Simulation summary

decomposition of adsorbed Rh(CO)₂ to adsorbed Rh(CO) and adsorbed CO on the Rh(211) surface
functional: RPBE//rev-vdW-DF2
remark: this method puts whole depositions too far uphill
ΔE_rxn (species adsorbed separately): -0.19 eV

reaction Ta(CH3O)5(g) + 3 Al(CH3)3(g) → Al3Ta(s) + 3/2 CH3OH(g) + 7/2 CO(g) + 9 CH4(g)
functional: ωB97M(2) with measured sublimation enthalpies and rev-vdW-DF2's formation energy of the solid
remark: the same calculation in ωB97M-V missed its lab check
ΔH(298 K) of reaction: 1.06 eV

reaction Ru(Me-amd)2(CO)* → Ru(Me-amd)2* + CO* on Ru(10-11), Me-amd: N,N'-dimethylacetamidinate
functional: RPBE//rev-vdW-DF2
forward barrier Ea,fwd, referenced to the adsorbed reactant: 0.22 eV

OH-terminated amorphous SiO₂ (4.1 OH nm⁻²), acetone adsorbed, surface cell area 1.45 nm²
functional: transition-state theory on optB88-vdW//r2SCAN+rVV10
remark: not checked against measurements; one patch of a glass that a learned potential made; the slab has a lower form
Arrhenius parameter Ea of molecular desorption at 250 °C: 1.19 eV
log10 of the molecular desorption rate constant in s⁻¹ at 150 °C: 3.3
log10 of the molecular desorption rate constant in s⁻¹ at 250 °C: 6.0
log10 of the molecular desorption rate constant in s⁻¹ at 350 °C: 7.9
log10 of the molecular desorption rate constant in s⁻¹ at 450 °C: 9.2

gas-phase reaction PH2Cl → PH + HCl
functional: ωB97M(2)//ωB97M-V
remark: not checked against measurements; the products need a change of spin
Δ‡H at 298 K (one step): 288.4 kJ mol⁻¹

alpha-AlF₃ (011̄2), 5-fold coordinated site, reaction Al(CH3)* + F* + CH4(g) → Al(CH3)2* + HF(g) at a top Al atom (originally bonded to 5 F), 1.92 nm² supercell
functional: rev-vdW-DF2//r2SCAN+rVV10
remark: not checked against measurements; a state may be metastable
ΔE_uptake of the ligand: 3.02 eV

isolated neutral He–Te diatomic system, pair energy minus the sum of the isolated-atom energies, lowest state found
functional: scalar-relativistic PBE0
remark: not checked against measurements
interatomic potential at 0.8 Å: 57.69 eV
interatomic potential at 0.9 Å: 35.86 eV
interatomic potential at 1 Å: 22.40 eV
interatomic potential at 1.1 Å: 14.14 eV
interatomic potential at 1.2 Å: 9.075 eV
interatomic potential at 1.3 Å: 5.983 eV

the reaction Ir(MeCp)(chd)* → Ir(cyclo[C(CH2)CHCHCHCH])(chd)* + H* on Ir(211), chd: 1,3-cyclohexadiene
functional: harmonic transition-state theory on optB88-vdW//rev-vdW-DF2
remark: the same calculation in rev-vdW-DF2 missed its lab check on barriers; a pose with a barely broken bond is lower
lg(k_rev/s⁻¹) at 300 °C, site-normalised, unit coverages: -8.3

gas-phase electron-impact dissociative ionization Ni(CO)₃(PH₃) + e⁻ → CO⁺ + Ni(CO)₂(PH₃) + 2e⁻
functional: PBE0-D3(BJ)//ωB97X-D3(BJ)
remark: not checked against measurements
reaction threshold energy from thermochemistry at 0 K: 15.22 eV

glassy InGaZnO₄, In atom (bonded to 4 O; to 5 O without the defect; 2.76 Å from the defect) at an O vacancy holding one H (charge +1; as H on metal; the missing O was bonded to 3 In and 1 Zn; nearest metals Zn at 2.1 Å, In at 2.1 Å, In at 2.6 Å, In at 2.8 Å and Ga at 3.0 Å)
functional: LAK on r2SCAN geometries
remark: such values missed their lab check, which had only other elements; a learned potential made the glass; the structure isn't a minimum in HSE06
C_Q(¹¹⁵In): -281 MHz

the reaction SiF2N(CH3)2* → SiFN(CH3)2* + F* on Si-terminated PtSi(011) (axes b < a < c)
functional: rev-vdW-DF2
d(Si–F) at the transition state for the bond being cleaved: 2.35 Å
imaginary frequency of the transition state (magnitude, rigid slab): 142 cm^-1
q_Bader(ads) at the TS: -0.48 e
zero-point energy contribution to the forward activation barrier: -0.06 eV

OH-terminated m-ZrO₂(1̄11) (4.5 bridging OH nm⁻²), surface Zr atom (bonded to 6 O, and to O of the adsorbate; 1.5 Å below the adsorbate-free surface's top heavy atom) beside intact adsorbed acetic acid, surface concentration Γ = 0.75 nm⁻²
functional: HSE06 ΔSCF on r2SCAN+rVV10 geometries
remark: its lab check passed, but had no case like this; at best metastable, as a reacted form is lower; a bond of the surface opens; less sure for a transition metal in a compound
EB(Zr 3d5/2) − EB(substrate Zr 3d5/2): 0.11 eV

a stack of monoclinic HfO2(001) between Ti3AlC(001) electrodes, interface 1
functional: r²SCAN
remark: one small model of the interface; the same calculation in HSE06 failed its lab check
metal–dielectric conduction band offset (CBO) relative to EF: 0.57 eV

wurtzite cadmium sulfide, Cr interstitial defect (Crᵢ)
functional: r2SCAN+rVV10 with HSE06 band edges
remark: a lower state may be missing; less sure for a partly filled d or f shell
(+2/+1) charge transition level above the VBM: 1.18 eV
(+2/+1) charge transition level below the CBM: 1.05 eV

an O vacancy in amorphous In2O3, mean over samples
functional: DD-PBE0
remark: a learned potential made the glass; not checked against measurements
long-range migration barrier from the lowest-energy site, charge state +2: 1.15 eV

Ge-doped tetragonal Hf₀.₂₅Zr₀.₇₅O₂ (P42/nmc) with 6.25% of the cation sites substituted, σ = 0, single SQS configuration, Zr₂₃Hf₇Ge₂O₆₄
functional: PBEsol
remark: not checked against measurements
calculated VBM–CBM gap (counting any defect levels): 4.13 eV